LaAlSi (#119)
functional: r2SCAN
electric field gradient (EFG) V_zz at aluminum nuclei: 0.87 ×10²¹ V/m²
η_Q(Al): 0.44
absolute value of the nuclear quadrupole coupling constant of aluminum: 3.08 MHz
highest Al NQR frequency: 0.894 MHz
electric field gradient (EFG) V_zz at silicon nuclei: -2.03 ×10²¹ V/m²
η_Q(Si): 0.69

MnPt4CuGa2 (P4/mmm)
functional: r2SCAN
electric field gradient (EFG) V_zz at manganese nuclei: 0.48 ×10²¹ V/m²
η_Q(Mn): 0.00
absolute value of the nuclear quadrupole coupling constant of manganese: 3.80 MHz
highest Mn NQR frequency: 1.14 MHz
electric field gradient (EFG) V_zz at copper nuclei: 0.84 ×10²¹ V/m²
η_Q(Cu): 0.00

Ni2ZnAs (P21/c)
functional: r2SCAN
electric field gradient (EFG) V_zz at zinc nuclei: 4.23 ×10²¹ V/m²
η_Q(Zn): 0.28
absolute value of the nuclear quadrupole coupling constant of zinc: 12.5 MHz
highest Zn NQR frequency: 3.69 MHz
electric field gradient (EFG) V_zz at arsenic nuclei: 8.56 ×10²¹ V/m²
η_Q(As): 0.85

Sr2PaNpS6 (#14)
functional: r²SCAN+rVV10
electric field gradient (EFG) V_zz at strontium nuclei: -3.99 ×10²¹ V/m²
η_Q(Sr): 0.63
absolute value of the nuclear quadrupole coupling constant of strontium: 29.4 MHz
highest Sr NQR frequency: 4.74 MHz

Rb2PdPoO6 (#164)
functional: r2SCAN
electric field gradient (EFG) V_zz at rubidium nuclei: 2.56 ×10²¹ V/m²
η_Q(Rb): 0.00
absolute value of the nuclear quadrupole coupling constant of rubidium: 8.27 MHz
highest Rb NQR frequency: 4.14 MHz
electric field gradient (EFG) V_zz at polonium nuclei: -13.6 ×10²¹ V/m²
η_Q(Po): 0.00

Mo2N (#166)
functional: r2SCAN
electric field gradient (EFG) V_zz at molybdenum nuclei: -1.87 ×10²¹ V/m²
η_Q(Mo): 0.00
absolute value of the nuclear quadrupole coupling constant of molybdenum: 0.996 MHz
highest Mo NQR frequency: 0.299 MHz
electric field gradient (EFG) V_zz at nitrogen nuclei: -0.47 ×10²¹ V/m²
η_Q(N): 0.00

Y2Ag2In (P4/mbm)
functional: r2SCAN
electric field gradient (EFG) V_zz at yttrium nuclei: -3.93 ×10²¹ V/m²
η_Q(Y): 0.90
electric field gradient (EFG) V_zz at silver nuclei: 6.19 ×10²¹ V/m²
η_Q(Ag): 0.63
electric field gradient (EFG) V_zz at indium nuclei: 8.61 ×10²¹ V/m²
η_Q(In): 0.00

Li2WF6 (#136)
functional: r²SCAN+U
electric field gradient (EFG) V_zz at lithium nuclei: -0.051 ×10²¹ V/m²
η_Q(Li): 0.28
absolute value of the nuclear quadrupole coupling constant of lithium: 0.049 MHz
highest Li NQR frequency: 0.025 MHz
electric field gradient (EFG) V_zz at tungsten nuclei: -27.1 ×10²¹ V/m²
η_Q(W): 0.09

YSc6S8 (Fm-3m)
functional: r2SCAN
electric field gradient (EFG) V_zz at yttrium nuclei: 0.00 ×10²¹ V/m²
electric field gradient (EFG) V_zz at scandium nuclei: -0.46 ×10²¹ V/m²
η_Q(Sc): 0.23
absolute value of the nuclear quadrupole coupling constant of scandium: 2.46 MHz
highest Sc NQR frequency: 0.524 MHz

Mg3Ag4 (#148)
functional: r2SCAN
electric field gradient (EFG) V_zz at magnesium nuclei: -0.11 ×10²¹ V/m²
η_Q(Mg): 0.77
absolute value of the nuclear quadrupole coupling constant of magnesium: 0.527 MHz
highest Mg NQR frequency: 0.145 MHz

CsCuRu2O8 (#148)
functional: r²SCAN+U
electric field gradient (EFG) V_zz at cesium nuclei: 7.81 ×10²¹ V/m²
η_Q(Cs): 0.00
absolute value of the nuclear quadrupole coupling constant of cesium: 0.648 MHz
highest Cs NQR frequency: 0.139 MHz
electric field gradient (EFG) V_zz at copper nuclei: -0.49 ×10²¹ V/m²
η_Q(Cu): 0.00

TlLaP2Se6 (#14)
functional: r²SCAN+rVV10
electric field gradient (EFG) V_zz at thallium nuclei: 6.25 ×10²¹ V/m²
η_Q(Tl): 0.40
electric field gradient (EFG) V_zz at lanthanum nuclei: 3.01 ×10²¹ V/m²
η_Q(La): 0.69
absolute value of the nuclear quadrupole coupling constant of lanthanum: 15.0 MHz
highest La NQR frequency: 3.06 MHz

Fe2Ni3Rh3 (#47)
functional: r2SCAN
electric field gradient (EFG) V_zz at iron nuclei: 1.70 ×10²¹ V/m²
η_Q(Fe): 0.78

(C4H4N2)(C6H2O2F4) (#2)
functional: r²SCAN+rVV10
electric field gradient (EFG) V_zz at oxygen nuclei: 15.9 ×10²¹ V/m²
η_Q(O): 0.57
absolute value of the nuclear quadrupole coupling constant of oxygen: 9.82 MHz
highest O NQR frequency: 2.79 MHz
electric field gradient (EFG) V_zz at nitrogen nuclei: -9.17 ×10²¹ V/m²
η_Q(N): 0.46

Cs6Au2IBr3 (#12)
functional: r²SCAN+rVV10
electric field gradient (EFG) V_zz at iodine nuclei: -1.11 ×10²¹ V/m²
η_Q(I): 0.73
absolute value of the nuclear quadrupole coupling constant of iodine: 18.4 MHz
highest I NQR frequency: 5.10 MHz

RbYMnSe3 (Cmcm)
functional: r²SCAN+rVV10
electric field gradient (EFG) V_zz at manganese nuclei: -3.23 ×10²¹ V/m²
η_Q(Mn): 0.06
absolute value of the nuclear quadrupole coupling constant of manganese: 25.8 MHz
highest Mn NQR frequency: 7.73 MHz